r2SCAN predicts that Ga2Te5 [I4/m] (shear strain of +1.2% between the [001] and [110] directions) has a frequency of the lowest Γ-point optical mode (negative values denote imaginary frequencies) of 65.82 cm-1, a ⟨ε∞⟩ of 12.08 and an isotropically averaged refractive index n(λ → ∞) of 3.476.